Relaxed structures from a DFT study of Cu on In's site near the interface of amorphous HfO2 on amorphous In3GaZn2O8

They can include metastable forms and reference structures, such as a clean host or a free molecule. Learned potentials proposed many of the starting structures, and made any amorphous part.

A periodic cell (CuGa10Hf40In29O160Zn20), relaxed in r2SCAN:
260
Lattice="11 0 0 0 11 0 0 0 26.6804" pbc="T T T"
O 5.015 3.346 0.048
O 2.836 0.846 0.129
In 1.682 9.03 0.126
O 10.075 4.855 0.388
O 4.112 5.802 0.353
Cu 9.642 1.408 0.624
O 5.272 10.933 0.553
Ga 0.565 3.872 0.809
O 3.473 8.291 0.836
O 0.638 7.203 0.891
O 0.362 2.019 1.014
Zn 4.607 1.748 1.06
O 6.91 5.363 1.412
Zn 6.972 7.427 1.42
O 8.981 7.248 1.524
O 7.465 9.56 1.492
In 9.587 9.383 1.774
O 0.75 9.878 1.874
Zn 7.178 0.508 2.016
In 4.854 9.518 2.023
In 1.772 0.827 2.069
Zn 5.664 4.007 2.05
O 9.299 0.482 2.233
In 3.758 6.553 2.192
In 8.795 5.184 2.285
O 1.306 4.514 2.381
O 6.346 2.255 2.464
Ga 0.764 6.335 2.48
O 3.4 2.126 2.582
O 5.452 7.623 2.805
O 9.259 3.286 2.967
O 3.103 10.359 3.041
O 4.54 4.955 3.385
O 2.14 7.146 3.354
O 5.822 10.727 3.51
Zn 3.079 3.677 3.634
O 10.426 5.999 3.656
In 1.547 9.108 3.73
Zn 4.283 0.835 3.845
Zn 7.674 2.488 3.865
O 10.216 9.179 3.884
O 0.717 1.5 4.015
In 10.991 3.706 4.097
O 7.889 5.678 4.255
In 10.011 0.307 4.355
In 5.828 6.546 4.671
In 9.199 7.453 4.687
O 8.069 0.735 4.851
O 7.254 8.123 4.953
O 1.876 3.832 5.125
In 6.673 10.011 5.295
O 3.552 1.462 5.464
O 7.096 3.128 5.657
O 3.899 6.927 5.688
O 1.857 9.136 5.747
O 9.843 3.815 5.779
Ga 8.102 4.698 5.881
In 1.579 1.56 6.125
O 4.744 9.795 6.297
O 10.813 0.246 6.37
In 2.675 5.348 6.379
O 6.3 5.49 6.393
O 9.907 8.042 6.547
Ga 3.422 8.496 6.543
Ga 4.248 0.489 6.891
In 7.692 1.48 6.888
Zn 5.534 3.604 6.916
Zn 0.322 9.323 6.904
O 7.515 10.42 7.171
O 5.613 1.6 7.396
O 8.767 5.433 7.497
O 1.027 5.673 7.523
O 3.85 4.226 7.591
In 10.586 4.124 7.75
O 2.709 0.432 7.854
O 0.877 2.408 7.941
Ga 9.149 7.178 7.944
O 9.095 2.367 8.09
Zn 6.455 6.079 8.198
O 2.939 8.154 8.297
In 10.415 0.688 8.506
O 7.534 7.659 8.749
O 6.367 4.1 8.833
O 0.519 9.841 8.798
Zn 1.487 6.843 9.02
In 7.055 9.784 9.085
Zn 2.185 2.016 9.336
O 10.405 7.096 9.299
Zn 5.448 1.369 9.405
In 2.67 9.899 9.468
In 4.365 4.509 9.633
O 4.968 10.441 9.574
O 7.303 1.192 9.729
O 9.098 10.084 9.711
In 8.04 3.365 9.769
O 10.051 4.303 9.825
O 5.322 6.464 9.83
O 4.027 2.485 9.911
Ga 10.528 8.875 10.238
O 2.68 5.727 10.252
O 10.478 1.264 10.492
O 2.334 0.518 10.72
O 1.34 8.11 10.683
Ga 9.802 5.974 10.798
In 7.039 7.141 11.005
In 3.809 7.28 11.069
In 8.6 0.589 11.249
O 1.685 3.028 11.194
O 8.013 5.315 11.179
O 6.655 9.169 11.157
O 9.17 7.724 11.352
In 10.638 3.082 11.603
O 3.555 9.218 11.601
Ga 5.159 10.194 11.553
Zn 0.797 0.431 11.838
O 8.527 2.727 11.77
In 3.575 1.969 11.944
O 4.087 4.136 12.079
In 2.054 4.856 12.117
O 10.824 9.748 12.078
O 5.442 0.938 12.246
O 10.888 5.299 12.182
O 5.411 6.824 12.54
In 1.367 8.396 12.779
Zn 8.061 4.254 12.896
O 8.105 10.75 13.049
O 10.825 1.537 13.144
In 9.158 8.844 13.126
O 2.589 6.642 13.207
Ga 5.013 5.16 13.261
O 2.605 1.023 13.562
O 5.22 9.897 13.69
O 6.408 4.123 13.793
O 10.735 7.551 13.883
O 1.228 3.961 13.957
Zn 5.884 8.094 13.991
O 7.738 7.75 14.087
Hf 6.373 0.454 14.224
Zn 3.389 10.406 14.344
O 9.206 4.635 14.408
Hf 10.985 5.631 14.384
Zn 9.775 0.737 14.668
Hf 1.178 2.061 14.688
O 2.25 8.808 14.684
O 4.323 5.325 14.993
O 5.193 1.948 15.09
Hf 3.142 7.019 15.346
O 8.086 0.437 15.411
O 0.483 10.971 15.383
Zn 8.286 6.727 15.565
O 10.419 2.446 15.652
O 4.903 8.004 15.672
Hf 5.815 3.91 15.765
O 1.492 5.941 15.844
O 2.459 2.392 16.229
O 5.864 10.796 16.203
O 10.002 5.978 16.267
O 3.118 10.747 16.303
O 7.48 2.811 16.369
Hf 9.248 3.886 16.424
O 6.955 5.459 16.378
Hf 1.365 9.763 16.669
Hf 4.346 1.231 16.861
O 7.634 7.944 17.06
Hf 5.813 8.952 17.21
Hf 7.784 0.923 17.33
O 4.667 3.41 17.346
O 2.52 7.85 17.295
O 10.805 8.306 17.372
O 0.129 4.111 17.592
Hf 0.646 6.437 17.666
O 9.475 10.689 17.665
Hf 2.005 3.316 17.915
O 8.614 4.648 18.214
O 5.936 1.287 18.346
O 9.228 2.078 18.26
Hf 9.04 8.814 18.328
Hf 7.077 6.024 18.35
O 5.299 7.39 18.424
O 4.495 9.9 18.54
O 7.222 10.034 18.532
O 1.286 10.673 18.483
O 3.358 1.899 18.7
O 2.193 5.18 18.717
O 0.886 2.135 19.125
Hf 10.476 0.564 19.249
O 5.96 4.834 19.349
Hf 3.593 8.135 19.346
Hf 10.036 3.661 19.441
Hf 5.23 3.019 19.463
O 10.664 5.856 19.495
O 8.349 7.186 19.503
O 1.469 7.695 19.71
O 9.998 9.484 19.99
Hf 5.891 10.716 20.041
Hf 2.475 0.693 20.114
O 6.796 2.453 20.537
Hf 1.511 5.746 20.624
O 9.831 1.929 20.715
O 8.675 4.48 20.722
O 3.61 6.601 20.69
O 2.712 9.697 20.722
O 4.489 1.02 20.768
O 5.084 9.045 20.928
O 0.627 0.163 21.016
O 0.451 3.994 21.055
Hf 9.28 6.301 21.14
Hf 0.701 9.056 21.147
O 4.262 3.689 21.173
O 7.336 10.647 21.382
O 2.269 1.913 21.764
O 0.096 6.931 21.86
Hf 7.462 3.494 22.045
O 8.017 7.549 22.114
Hf 0.265 2.15 22.171
Hf 4.332 5.473 22.252
O 6.339 5.202 22.411
O 2.234 5.546 22.514
Hf 3.872 9.136 22.553
Hf 8.184 9.479 22.637
Hf 4.146 2.124 22.676
O 10.214 9.303 22.723
O 1.923 8.549 22.816
O 8.767 5.243 23.119
O 8.914 2.576 23.211
O 4.237 10.978 23.189
O 6.211 2.303 23.285
O 4.711 7.418 23.332
O 0.49 0.684 23.713
O 4.023 4.009 23.69
Hf 7.191 6.555 23.805
Hf 1.27 6.8 23.756
O 0.401 3.229 23.931
O 7.21 8.638 24.235
O 8.652 10.809 24.241
O 3.151 1.78 24.53
Hf 9.669 4.126 24.635
Hf 10.551 10.105 24.571
Hf 7.667 1.658 24.651
O 10.841 5.824 24.766
O 6.19 0.216 24.976
O 5.645 5.812 25.035
O 2.75 6.284 25.01
O 0.469 8.259 25.144
O 3.547 9.251 25.061
Hf 4.176 0.128 25.331
Hf 1.223 1.707 25.406
O 7.836 3.518 25.404
O 8.308 6.296 25.469
Hf 3.643 4.361 25.623
Hf 4.406 7.395 25.628
O 10.038 2.111 25.669
Hf 7.284 9.803 26.05
O 0.719 10.781 26.048
O 1.875 3.627 26.226
O 9.322 9.101 26.209
Zn 6.7 4.738 26.28
Hf 10.013 7.005 26.269
O 6.025 8.243 26.54
O 8.01 0.851 26.672

A periodic cell (CuGa10Hf40In29O160Zn20, charge -1, net moment 1 μB), relaxed in r2SCAN:
260
Lattice="11 0 0 0 11 0 0 0 26.6804" pbc="T T T"
O 2.85 0.845 0.117
O 5.025 3.35 0.054
In 1.666 9.051 0.15
O 4.104 5.816 0.351
O 10.123 4.952 0.532
O 5.271 10.924 0.505
Cu 9.645 1.47 0.685
Ga 0.587 3.874 0.818
O 3.479 8.321 0.816
O 0.635 7.261 0.916
Zn 4.604 1.737 1.033
O 0.463 2.051 1.073
O 6.923 5.37 1.413
Zn 6.976 7.439 1.41
O 7.429 9.576 1.489
O 8.973 7.282 1.564
In 9.571 9.408 1.786
O 0.749 9.912 1.892
Zn 7.219 0.55 1.972
Zn 5.662 4.007 2.017
In 4.89 9.539 2.014
In 1.801 0.839 2.083
In 3.757 6.58 2.184
O 9.267 0.447 2.325
In 8.799 5.186 2.312
O 1.356 4.539 2.389
O 6.357 2.264 2.466
Ga 0.761 6.342 2.478
O 3.436 2.138 2.587
O 5.454 7.637 2.806
O 9.251 3.278 2.998
O 3.124 10.364 3.044
O 4.553 4.975 3.369
O 2.142 7.16 3.353
O 5.834 10.741 3.519
Zn 3.057 3.723 3.573
O 10.441 5.989 3.672
In 1.553 9.12 3.731
Zn 4.308 0.859 3.844
Zn 7.667 2.464 3.884
O 10.244 9.161 3.906
O 0.716 1.505 4.058
In 10.997 3.698 4.095
O 7.893 5.679 4.27
In 9.998 0.298 4.36
In 5.83 6.543 4.661
In 9.207 7.454 4.68
O 8.062 0.737 4.91
O 7.258 8.12 4.963
O 1.889 3.83 5.115
In 6.677 10.011 5.295
O 3.551 1.439 5.473
O 7.094 3.128 5.679
O 3.9 6.918 5.694
O 9.852 3.828 5.788
O 1.864 9.134 5.757
Ga 8.105 4.693 5.888
In 1.577 1.556 6.116
O 4.752 9.778 6.318
O 10.807 0.231 6.386
In 2.676 5.337 6.368
O 6.296 5.493 6.393
Ga 3.423 8.485 6.548
O 9.905 8.024 6.556
Ga 4.245 0.473 6.894
In 7.683 1.47 6.915
Zn 5.531 3.6 6.91
Zn 0.316 9.313 6.897
O 7.501 10.405 7.192
O 5.602 1.592 7.408
O 8.755 5.418 7.521
O 1.034 5.662 7.528
O 3.849 4.219 7.591
In 10.589 4.117 7.753
O 2.711 0.423 7.87
O 0.88 2.4 7.94
Ga 9.144 7.165 7.949
O 9.097 2.362 8.101
Zn 6.452 6.071 8.196
O 2.946 8.142 8.308
In 10.419 0.68 8.503
O 6.363 4.092 8.839
O 7.532 7.645 8.764
O 0.516 9.826 8.803
Zn 1.488 6.835 9.018
In 7.048 9.768 9.095
Zn 2.19 2 9.33
O 10.403 7.085 9.303
Zn 5.444 1.357 9.408
In 2.666 9.891 9.468
In 4.362 4.499 9.629
O 4.963 10.43 9.591
O 7.3 1.19 9.734
O 9.093 10.072 9.721
In 8.041 3.361 9.769
O 10.056 4.294 9.831
O 5.319 6.455 9.832
O 4.025 2.477 9.916
Ga 10.527 8.865 10.238
O 2.679 5.715 10.254
O 10.479 1.254 10.49
O 2.333 0.508 10.726
O 1.339 8.095 10.686
Ga 9.803 5.965 10.8
In 7.037 7.129 11.008
In 3.805 7.274 11.06
In 8.599 0.581 11.248
O 1.684 3.019 11.194
O 8.014 5.305 11.182
O 6.648 9.155 11.166
O 9.168 7.713 11.356
In 10.638 3.072 11.604
O 3.548 9.207 11.614
Ga 5.153 10.184 11.562
Zn 0.794 0.421 11.838
O 8.527 2.718 11.771
In 3.572 1.961 11.946
O 4.083 4.126 12.083
In 2.052 4.847 12.118
O 10.824 9.737 12.078
O 10.888 5.292 12.184
O 5.439 0.931 12.25
O 5.404 6.816 12.539
In 1.368 8.388 12.778
Zn 8.06 4.244 12.897
O 8.105 10.742 13.048
O 10.823 1.526 13.143
In 9.157 8.836 13.127
O 2.582 6.629 13.21
Ga 5.008 5.154 13.262
O 2.603 1.015 13.563
O 5.221 9.89 13.689
O 6.404 4.118 13.79
O 10.733 7.545 13.884
O 1.224 3.949 13.956
Zn 5.882 8.085 13.992
O 7.736 7.736 14.08
Hf 6.37 0.45 14.227
Zn 3.389 10.399 14.345
O 9.208 4.62 14.406
Hf 10.984 5.623 14.385
Zn 9.774 0.725 14.669
Hf 1.176 2.05 14.691
O 2.251 8.8 14.679
O 4.317 5.317 14.993
O 5.189 1.943 15.087
Hf 3.137 7.011 15.347
O 8.083 0.431 15.41
O 0.48 10.958 15.377
O 10.418 2.434 15.65
Zn 8.283 6.722 15.566
O 4.899 7.997 15.669
Hf 5.812 3.905 15.765
O 1.487 5.933 15.841
O 2.456 2.394 16.226
O 5.859 10.79 16.197
O 9.997 5.97 16.261
O 3.113 10.745 16.297
O 7.476 2.805 16.358
Hf 9.247 3.875 16.424
O 6.943 5.46 16.371
Hf 1.363 9.749 16.668
Hf 4.344 1.226 16.862
O 7.629 7.942 17.051
Hf 5.806 8.949 17.21
Hf 7.781 0.918 17.331
O 4.665 3.405 17.341
O 2.512 7.85 17.285
O 10.797 8.301 17.366
O 0.126 4.106 17.587
Hf 0.64 6.432 17.67
O 9.468 10.683 17.665
Hf 2.004 3.313 17.916
O 9.227 2.079 18.24
O 8.606 4.647 18.203
O 5.939 1.284 18.34
Hf 7.07 6.022 18.347
Hf 9.034 8.806 18.331
O 5.294 7.392 18.422
O 4.486 9.903 18.533
O 7.215 10.026 18.527
O 1.288 10.654 18.476
O 3.358 1.89 18.689
O 2.19 5.185 18.702
O 0.889 2.112 19.101
Hf 10.476 0.557 19.244
O 5.948 4.835 19.336
Hf 10.03 3.66 19.436
Hf 3.587 8.136 19.356
Hf 5.23 3.014 19.469
O 10.653 5.864 19.485
O 8.333 7.183 19.499
O 1.464 7.694 19.703
O 9.993 9.475 19.988
Hf 5.883 10.704 20.044
Hf 2.482 0.677 20.102
O 6.803 2.474 20.533
Hf 1.504 5.742 20.621
O 4.498 1.026 20.749
O 9.834 1.923 20.693
O 8.676 4.475 20.716
O 3.607 6.596 20.678
O 2.706 9.685 20.724
O 5.072 9.042 20.926
O 0.629 0.147 21.005
O 0.47 3.984 20.997
O 4.252 3.695 21.161
Hf 9.265 6.301 21.152
Hf 0.694 9.046 21.154
O 7.333 10.654 21.373
O 2.273 1.901 21.733
O 0.085 6.922 21.858
Hf 7.46 3.506 22.057
O 8.01 7.567 22.103
Hf 0.28 2.132 22.155
Hf 4.332 5.483 22.253
O 6.336 5.212 22.402
O 2.227 5.556 22.505
Hf 3.856 9.127 22.571
Hf 8.183 9.495 22.641
Hf 4.136 2.137 22.673
O 10.215 9.307 22.729
O 1.913 8.528 22.814
O 8.764 5.268 23.101
O 4.18 10.993 23.149
O 8.913 2.562 23.199
O 6.192 2.314 23.268
O 4.733 7.409 23.314
O 0.453 0.708 23.727
O 4.024 4.024 23.677
O 0.467 3.282 23.806
Hf 7.19 6.572 23.803
Hf 1.254 6.78 23.776
O 7.212 8.654 24.226
O 8.654 10.835 24.232
O 3.154 1.807 24.523
Hf 9.728 4.057 24.582
Hf 10.54 10.104 24.59
Hf 7.626 1.652 24.663
O 10.838 5.798 24.81
O 6.149 0.198 24.898
O 5.645 5.808 25.034
O 2.757 6.292 24.993
O 3.568 9.239 24.998
O 0.46 8.252 25.149
Hf 4.156 0.13 25.299
Hf 1.2 1.746 25.427
O 7.846 3.527 25.361
O 8.286 6.336 25.489
Hf 3.668 4.367 25.62
Hf 4.412 7.404 25.626
O 10.161 2.323 25.717
O 0.723 10.793 26.042
Hf 7.266 9.848 26.056
O 1.882 3.674 26.199
O 9.314 9.116 26.219
Zn 6.779 4.788 26.265
Hf 10.004 7.001 26.299
O 6.025 8.239 26.532
O 7.964 0.834 26.622

A periodic cell (CuGa10Hf40In29O160Zn20, charge -2), relaxed in r2SCAN:
260
Lattice="11 0 0 0 11 0 0 0 26.6804" pbc="T T T"
O 4.337 5.763 0.324
In 1.711 9.307 0.264
O 5.089 0.031 0.48
Ga 0.771 4.055 0.749
O 3.48 8.312 0.719
O 10.437 5.356 0.865
Cu 9.779 1.738 0.95
Zn 4.966 1.887 1.095
O 0.433 7.772 1.099
O 7.001 5.331 1.419
Zn 6.923 7.416 1.431
O 7.39 9.681 1.463
O 8.87 7.365 1.603
In 9.592 9.456 1.77
Zn 7.337 0.624 1.921
O 1.942 5.145 1.9
O 0.706 10.205 1.925
In 4.906 9.575 1.98
In 1.794 1.002 2.07
O 0.678 2.76 2.066
In 3.656 6.571 2.101
O 9.267 0.473 2.414
O 3.538 2.185 2.437
Zn 5.884 4.158 2.427
In 8.875 5.226 2.352
Ga 0.745 6.495 2.421
O 6.396 2.325 2.452
O 5.394 7.651 2.761
O 3.125 10.445 2.949
O 9.12 3.269 2.997
Zn 2.943 3.863 3.21
O 2.121 7.371 3.331
O 4.571 5.062 3.453
O 5.801 10.8 3.513
O 10.506 5.96 3.655
In 1.541 9.281 3.726
Zn 4.246 0.903 3.828
Zn 7.673 2.406 3.945
O 10.257 9.122 3.891
In 10.965 3.432 4.032
O 0.708 1.268 4.268
O 7.886 5.676 4.269
In 9.922 0.178 4.444
In 9.217 7.418 4.635
In 5.769 6.603 4.661
O 1.854 3.995 4.782
O 7.261 8.133 4.909
O 8.005 0.72 4.968
In 6.631 10.004 5.268
O 3.483 1.375 5.492
O 7.047 3.119 5.696
O 9.825 3.736 5.742
O 3.84 6.938 5.699
O 1.846 9.33 5.794
Ga 8.1 4.668 5.862
In 1.524 1.162 6.231
In 2.608 5.287 6.204
O 4.741 9.738 6.334
O 6.292 5.521 6.369
O 10.626 0.07 6.507
O 9.891 7.926 6.547
Ga 3.359 8.494 6.541
Ga 4.254 0.442 6.885
Zn 5.487 3.616 6.851
Zn 0.271 9.203 6.948
In 7.628 1.451 6.957
O 7.429 10.378 7.204
O 5.557 1.597 7.426
O 3.806 4.235 7.499
O 8.753 5.326 7.519
O 1.03 5.554 7.499
In 10.58 4.013 7.709
O 2.736 0.335 7.908
O 0.84 2.266 7.938
Ga 9.13 7.07 7.94
O 9.06 2.335 8.123
Zn 6.39 6.064 8.172
O 2.877 8.108 8.296
In 10.309 0.596 8.557
O 6.319 4.088 8.824
O 7.528 7.585 8.77
O 0.491 9.77 8.852
Zn 1.472 6.753 8.971
In 7.011 9.704 9.09
Zn 2.136 1.95 9.348
O 10.402 7.037 9.292
Zn 5.398 1.326 9.414
In 4.302 4.477 9.537
In 2.634 9.828 9.505
O 4.945 10.393 9.618
O 7.259 1.194 9.738
O 9.048 10.036 9.739
In 8.004 3.363 9.761
O 10.047 4.252 9.825
O 5.274 6.441 9.819
O 3.976 2.461 9.904
O 2.648 5.657 10.245
Ga 10.507 8.809 10.249
O 10.428 1.207 10.526
O 2.31 0.465 10.747
O 1.338 8.023 10.707
Ga 9.8 5.921 10.788
In 7.007 7.08 10.993
In 3.759 7.227 11.064
O 1.645 2.971 11.204
O 8.002 5.272 11.178
O 6.635 9.108 11.176
In 8.528 0.564 11.257
O 9.162 7.672 11.344
In 10.6 3.038 11.602
O 3.532 9.165 11.636
Ga 5.139 10.143 11.575
Zn 0.759 0.391 11.848
O 8.489 2.698 11.78
In 3.554 1.932 11.942
O 4.044 4.076 12.12
In 2.028 4.803 12.116
O 10.81 9.696 12.079
O 10.869 5.258 12.192
O 5.424 0.9 12.255
O 5.376 6.775 12.537
In 1.357 8.358 12.787
Zn 8.051 4.228 12.908
In 9.136 8.801 13.112
O 8.077 10.704 13.058
O 10.812 1.507 13.161
O 2.556 6.588 13.225
Ga 4.98 5.117 13.269
O 2.603 0.997 13.577
O 5.213 9.86 13.691
O 6.398 4.113 13.805
O 10.717 7.523 13.891
O 1.218 3.928 13.97
Zn 5.867 8.048 13.983
O 7.722 7.698 14.071
Hf 6.359 0.429 14.229
Zn 3.383 10.374 14.341
O 9.208 4.6 14.415
Hf 10.985 5.606 14.391
Zn 9.774 0.709 14.683
Hf 1.176 2.033 14.698
O 2.245 8.779 14.683
O 4.314 5.301 15.01
O 5.197 1.937 15.099
O 8.075 0.443 15.409
Hf 3.133 6.993 15.354
O 0.477 10.935 15.38
Zn 8.289 6.71 15.569
O 10.423 2.415 15.671
O 4.898 7.977 15.673
Hf 5.814 3.901 15.78
O 1.489 5.913 15.852
O 2.458 2.382 16.23
O 5.852 10.771 16.188
O 10.002 5.96 16.263
O 3.113 10.731 16.292
O 7.481 2.811 16.378
Hf 9.259 3.867 16.433
O 6.943 5.459 16.383
Hf 1.366 9.737 16.673
Hf 4.342 1.211 16.863
O 7.643 7.945 17.043
Hf 5.812 8.937 17.205
Hf 7.788 0.923 17.334
O 2.509 7.836 17.287
O 4.652 3.406 17.35
O 10.805 8.295 17.373
O 0.142 4.108 17.589
Hf 0.656 6.425 17.683
O 9.478 10.689 17.657
Hf 2.026 3.317 17.92
O 9.237 2.082 18.25
O 8.627 4.651 18.209
O 5.948 1.281 18.329
Hf 9.042 8.809 18.332
Hf 7.085 6.025 18.353
O 5.313 7.393 18.431
O 4.493 9.903 18.52
O 7.224 10.026 18.519
O 1.29 10.672 18.466
O 3.361 1.875 18.68
O 2.195 5.184 18.717
O 0.893 2.134 19.116
Hf 10.487 0.562 19.234
O 5.968 4.828 19.331
Hf 10.053 3.672 19.441
Hf 3.602 8.143 19.379
Hf 5.246 3.007 19.471
O 10.679 5.861 19.5
O 8.36 7.188 19.49
O 1.482 7.702 19.723
O 10.014 9.49 19.979
Hf 5.893 10.694 20.042
Hf 2.499 0.675 20.105
O 6.832 2.47 20.528
O 4.522 1.04 20.727
O 9.829 1.934 20.704
O 8.701 4.484 20.719
Hf 1.53 5.763 20.655
O 3.624 6.576 20.66
O 2.713 9.697 20.72
O 5.078 9.034 20.91
O 0.636 0.169 20.998
O 0.483 3.99 21.033
O 4.262 3.695 21.138
Hf 9.299 6.314 21.159
Hf 0.695 9.062 21.185
O 7.344 10.641 21.362
O 2.287 1.923 21.716
O 0.107 6.953 21.875
Hf 0.298 2.125 22.121
Hf 7.519 3.474 22.053
O 8.036 7.572 22.089
Hf 4.395 5.493 22.243
O 6.408 5.181 22.394
O 2.258 5.625 22.541
Hf 3.885 9.127 22.598
Hf 8.202 9.498 22.65
Hf 4.148 2.149 22.668
O 10.217 9.356 22.742
O 1.946 8.55 22.809
O 4.152 0.029 23.09
O 8.864 5.301 23.087
O 6.19 2.337 23.248
O 8.944 2.558 23.286
O 4.766 7.361 23.266
O 4.033 4.048 23.639
O 0.574 0.665 23.695
O 0.454 3.239 23.824
Hf 7.279 6.551 23.825
Hf 1.336 6.85 23.846
O 7.26 8.614 24.233
O 8.622 10.875 24.218
O 3.209 1.826 24.55
Hf 9.749 4.142 24.606
Hf 7.538 1.65 24.7
Hf 10.51 10.19 24.672
O 6.114 0.135 24.84
O 3.727 9.197 24.843
O 10.928 5.873 24.906
O 5.754 5.798 24.994
O 2.797 6.29 25.051
O 0.591 8.454 25.223
Hf 4.127 0.117 25.261
Hf 1.161 1.826 25.307
O 7.98 3.512 25.419
O 8.408 6.263 25.493
Hf 3.808 4.323 25.614
Hf 4.486 7.386 25.602
Hf 7.279 9.872 26.047
O 10.969 0.375 26.164
O 10.591 2.988 26.213
O 9.275 9.111 26.19
O 2.135 3.493 26.292
Zn 6.736 4.66 26.316
O 5.243 3.169 26.377
Hf 10.033 7.096 26.375
O 6.045 8.269 26.544
O 2.44 0.357 26.554
O 7.877 0.866 26.577
